At the r2SCAN+rVV10 level, AgNa2Br3 (space group Immm) shows a CBM effective mass of 0.32 m0.

At the r2SCAN level, Ba3CuTa2O9 (space group C2/m) shows a separation of the two highest valence bands in the VBM spin channel of 0.48 eV.